DFT results

According to r2SCAN+D3(BJ), anorpiment (As₂S₃) has a calculated widest band gap in the vicinity of the Fermi level of 2.046 eV and a calculated energy of the lowest unoccupied state relative to the highest occupied state of 2.046 eV. In experiments on As2S3 (amorphous), the optical gap is 2.32 eV (298 K, Tauc gap).
At the DSH level, a vanadium dopant on a Cu site in chalcopyrite CuGaSe₂ (1 in 10) (remark: doubtful) shows a calculated widest band gap in the vicinity of the Fermi level of 1.079 eV. Experimentally, undoped CuGaSe2 (I-42d) has a band gap of 1.68 eV (bulk).
According to MACE-MPA-0 (machine-learned potential), Y2CuAl3 (Cm) has a GH of 44.68 GPa, an E_Hill of 110.8 GPa, a νH of 0.240, an isotropic aggregate VP of 5.470 km/s, a polycrystalline transverse sound velocity of 3.200 km/s and a Debye temperature from elastic wave velocities of 386.4 K.
At the AM05 level, CN₄Ti₈ (#166) shows an electronic DOS in a window of about ±0.4 eV centered on the Fermi energy of 0.548 states/eV per atom.
According to DFT-PBEsol, a neutral Pb vacancy in F₆K₄Pb (#167) (44-atom cell) has a mean radial shift ⟨Δr⟩ of the defect's first neighbours (negative if inward) of 0.155 angstrom and a maximum host-atom displacement Δr_max of 0.670 angstrom.
According to DFT-HSE06, AlNbTiW (#216) has an electronic DOS in a window of about ±0.4 eV centered on the Fermi energy of 0.361 states/eV per atom.
At the rev-vdW-DF2 level, a neutral C vacancy (site 1 of 5) in C₅Hf₂MoZr₂ (#160) (30-atom cell) shows an electronic DOS in a window of about ±0.4 eV centered on the Fermi energy of 0.274 states/eV per atom.
At the PBEsol+DMFT level, a neutral O vacancy (site 2 of 3) in NiO₆PbTl₂ (#5) (30-atom cell) shows a max. long-lived d moment (PM state) of 1.821 μB and a max. d-shell μ_inst of 1.887 μB.
According to DFT (LDA), Mg₂PtSn (#123) has a mean Fermi velocity ⟨vF⟩ of 7.628 10⁵ m/s.
According to PBEsol+DMFT, Y2MnNi4P3 (P-4m2) has a max. long-lived d moment (PM state) of 3.449 μB and a max. d-shell μ_inst of 3.616 μB.
At the DFT-r2SCAN level, the (100) surface of La2PtGa (P21/m) (17.1 Å film) shows a surface energy per unit area of 0.92 J/m^2.
At the DFT-r2SCAN level, Ir₄Nb₅Rh(101) (#123) (5.6 Å film) shows a surface energy per unit area of 2.84 J/m^2.
According to PET-MAD-S 1.6 (machine-learned potential), BiIn₃Te (#11) (remark: doubtful: it relaxed to a cell whose proportions differ from the given one's by over 8%; without LO-TO splitting) has a highest optical phonon frequency at Γ of 136 cm⁻¹.
At the DFT-HSE06 level, BaHgKSb(110) (#216) (14.4 Å film) shows an average nearest-neighbor distance of 3.524 angstrom, a vertical distance between the film's topmost and bottommost nuclei of 12.40 angstrom and a shortest nearest-neighbor distance of 3.437 angstrom.
At the DFT-r2SCAN level, Ba4Cu2Au (C2/m) shows a mass density of 5.316 g/cm3, an average nearest-neighbor distance of 2.953 angstrom, an a of 15.39 angstrom, a length of lattice vector b of 4.967 angstrom, a cell parameter along the c axis of 8.233 angstrom and a lattice parameter β (conventional cell) of 119.9 °.
According to DFT-HSE06, a neutral Ti-on-Sr antisite in O₆Sr₂TiZr (#12) (30-atom cell, from the pure elements) (remark: doubtful: it includes the strain energy of another functional's geometry) has an energy of formation of 2.91 eV.
At the DD-RSH-CAM level, an As dopant on a S site (5-fold site) in OS₂Y₂ (#14) (1 in 16) (remark: doubtful) shows a calculated widest band gap in the vicinity of the Fermi level of 1.943 eV.
At the DFT (LDA) level, a P dopant on an O site in cubic double perovskite AlNbO₆Sr₂ (1 in 24) shows a total spin moment ms of the cell of 1.001 μB and a largest on-site spin moment of 0.271 μB.
At the TM level, the (0001) surface of SnGe (P63/mmc) (14.1 Å film, hydrogen-capped) shows an electronic DOS in a window of about ±0.2 eV centered on the Fermi energy of 0.025 states/eV per atom.
According to DFT-PBEsol, NbO₄Ru (#166) has an electronic DOS in a window of about ±0.4 eV centered on the Fermi energy of 0.770 states/eV per atom.
At the r2SCAN+rVV10 level, CaMg₄Pd₂ (#136) shows a formation energy of -0.44 eV atom⁻¹.
At the DFT-HSE06 level, L12 Pt3Pb (Pm-3m) shows a calculated bandgap of 0.00 eV.
According to DFT (LDA), a Br dopant on a C site in rhombohedral CNi₃ (1 in 8) (remark: doubtful: it includes the strain energy of another functional's geometry) has a ΔE_sub of 3.34 eV.
At the rev-vdW-DF2 level, Cu₄Sn₂Sr(101) (#140) (11.2 Å film) shows an electronic DOS in a window of about ±0.2 eV centered on the Fermi energy of 0.391 states/eV per atom.